Al-on-Si substitution with 2 Ti and 4 Si neighbours in the film of the a-Ti0.50Si0.50-on-Si contact (site 1, sample 6); HSE06 + SOC; E_seg relative to the bulk: -1.44 eV; electron SBH shift: 0.152 eV